formula  space group  case  method  defect formation energy [eV]
Sc$_{2}$ZnSnN$_{4}$  Pm, #6  neutral tin-on-scandium antisite defect (site 2 of 2), 32-atom host supercell, chemical potentials taken from the elemental phases  GGA-PBEsol  4.22